First-principles data

Task: estimate the r2SCAN result for the Pt-C pair (Pt on Ni's site and C off-centre on a vacant Ni site) in NiSi [Pnma] (MnP type structure, 96-site supercell, 3.40 Å apart, on lattice sites 3.85 Å apart, sharing 2 host neighbours, C beside 4 Si and 1 Ni).
Answer: closest C-Si contact 1.88 Å and off-centre shift of carbon relative to its lattice site 0.91 Å